| formula | case | theory | remark | result |
|---|---|---|---|---|
| the reaction Ni(CH3CH(CH3)NC(CH2)NCH(CH3)CH3)* → Ni* + CH3CH(CH3)NC(CH2)NCH(CH3)CH3* on Ni/Si-terminated NiSi(111) | - | harmonic transition-state theory on optB88-vdW//rev-vdW-DF2 | the same calculation in rev-vdW-DF2 missed its lab check on barriers | log10 of the forward rate constant in s⁻¹ (200 °C) 5.5; log10 of the forward rate constant in s⁻¹ (300 °C) 6.8; log10 of the forward rate constant in s⁻¹ (400 °C) 7.7; log10 of the backward rate constant in s⁻¹ (300 °C, per site at unit coverages) 7.4 |
| reaction Co(tmeda)* → Co(CH3N(CH3)CH2CHN(CH3)CH3)* + H* on Al/Co-terminated CoAl(110) | tmeda: tetramethylethylenediamine | harmonic transition-state theory on RPBE//rev-vdW-DF2 | may include the slab's own magnetism; the barrier may be too low, as DFT didn't follow the whole path | log10 of the forward rate constant in s⁻¹ (200 °C) 1.0; log10 of the forward rate constant in s⁻¹ (300 °C) 3.1; log10 of the forward rate constant in s⁻¹ (400 °C) 4.6; log10 of the backward rate constant in s⁻¹ (300 °C, per site at unit coverages) 5.6 |
| the reaction hfac* + NH3* → Hhfac* + NH2* on Rh(211) | Hhfac: hexafluoroacetylacetone (enol), hfac: hexafluoroacetylacetonate | harmonic transition-state theory on r²SCAN+rVV10//rev-vdW-DF2 | the same calculation in rev-vdW-DF2 missed its lab check on barriers; a lower minimum lies just before the saddle; the slab's lower magnetic state isn't used | log10 of the forward rate constant in s⁻¹ (200 °C, per site at unit coverages) 2.6; log10 of the forward rate constant in s⁻¹ (300 °C, per site at unit coverages) 4.1; log10 of the forward rate constant in s⁻¹ (400 °C, per site at unit coverages) 5.2 |
| reaction SiN(CH3)2* + H* → HN(CH3)2* + Si* on Si-terminated MnP-type RhSi(011) (axes b < a < c) | - | harmonic transition-state theory on RPBE//rev-vdW-DF2 | only an estimate, as no saddle converged | log10 of the forward rate constant in s⁻¹ (200 °C, per site at unit coverages) 7.0; log10 of the forward rate constant in s⁻¹ (300 °C, per site at unit coverages) 8.1; log10 of the forward rate constant in s⁻¹ (400 °C, per site at unit coverages) 8.9; log10 of the backward rate constant in s⁻¹ (300 °C, per site at unit coverages) 4.0 |
| the reaction Ta(CH3)2Cl* → Ta(CH3)Cl* + CH3* on N-terminated ε-TaN(10-11) | - | harmonic transition-state theory on r²SCAN+rVV10//rev-vdW-DF2 | the same calculation in rev-vdW-DF2 missed its lab check on barriers | log10 of the forward rate constant in s⁻¹ (200 °C) 10.8; log10 of the forward rate constant in s⁻¹ (300 °C) 11.2; log10 of the forward rate constant in s⁻¹ (400 °C) 11.5; log10 of the backward rate constant in s⁻¹ (300 °C, per site at unit coverages) 7.1 |
| the reaction WO2(CH3)Cl* + H* → WO2Cl* + CH4* on W(110) | - | harmonic transition-state theory on optB88-vdW//rev-vdW-DF2 | the same calculation in rev-vdW-DF2 missed its lab check on barriers; the saddle is only one stage's, and another may be higher; DFT didn't follow the whole path | log10 of the forward rate constant in s⁻¹ (200 °C, per site at unit coverages) -2.3; log10 of the forward rate constant in s⁻¹ (300 °C, per site at unit coverages) 0.3; log10 of the forward rate constant in s⁻¹ (400 °C, per site at unit coverages) 2.2; log10 of the backward rate constant in s⁻¹ (300 °C, per site at unit coverages) 0.7 |
| the reaction IrHCl2* → IrCl2* + H* on Ir(111) | - | harmonic transition-state theory on rev-vdW-DF2 | this method missed its lab check on barriers | log10 of the forward rate constant in s⁻¹ (200 °C) 9.3; log10 of the forward rate constant in s⁻¹ (300 °C) 10.0; log10 of the forward rate constant in s⁻¹ (400 °C) 10.5 |
| the reaction AlH(CH3)2F* → Al(CH3)2F* + H* on Al/Ir-terminated IrAl(110) | - | harmonic transition-state theory on rev-vdW-DF2 | this method missed its lab check on barriers; a bond is so stretched that an adsorbate may be little more than its pieces | log10 of the forward rate constant in s⁻¹ (200 °C) 12.3; log10 of the forward rate constant in s⁻¹ (300 °C) 12.5; log10 of the forward rate constant in s⁻¹ (400 °C) 12.6 |
| elementary step Mo(NH3)F6* → MoF6* + NH3* on the Mo/N termination of β-Mo2N(001) | - | harmonic transition-state theory on r²SCAN+rVV10//rev-vdW-DF2 | the same calculation in rev-vdW-DF2 missed its lab check on barriers; may include the slab's own magnetism | log10 of the forward rate constant in s⁻¹ (200 °C) 2.8; log10 of the forward rate constant in s⁻¹ (300 °C) 4.8; log10 of the forward rate constant in s⁻¹ (400 °C) 6.3 |
| CH2CHCHC* dissociation into CHCHCHC* and H* on the Si-terminated C49-TiSi2(021) surface (a < c < b) | - | harmonic transition-state theory on optB88-vdW//rev-vdW-DF2 | the same calculation in rev-vdW-DF2 missed its lab check on barriers | log10 of the forward rate constant in s⁻¹ (200 °C) 4.4; log10 of the forward rate constant in s⁻¹ (300 °C) 6.0; log10 of the forward rate constant in s⁻¹ (400 °C) 7.1; log10 of the backward rate constant in s⁻¹ (300 °C, per site at unit coverages) 6.0 |
| CH3CH2CH2C* → CH3CH2CHC* + H* step on ruthenium/silicon-terminated CsCl-type RuSi(110) | - | harmonic transition-state theory on optB88-vdW//rev-vdW-DF2 | the same calculation in rev-vdW-DF2 missed its lab check on barriers | log10 of the forward rate constant in s⁻¹ (200 °C) 9.6; log10 of the forward rate constant in s⁻¹ (300 °C) 10.1; log10 of the forward rate constant in s⁻¹ (400 °C) 10.5; log10 of the backward rate constant in s⁻¹ (300 °C, per site at unit coverages) 8.9 |
| AlClF* → AlF* + Cl* step on the Al-terminated γ-TiAl(110) slab | - | harmonic transition-state theory on rev-vdW-DF2 | this method missed its lab check on barriers | log10 of the forward rate constant in s⁻¹ (200 °C) 8.2; log10 of the forward rate constant in s⁻¹ (300 °C) 9.0; log10 of the forward rate constant in s⁻¹ (400 °C) 9.6; log10 of the backward rate constant in s⁻¹ (300 °C, per site at unit coverages) 11.8 |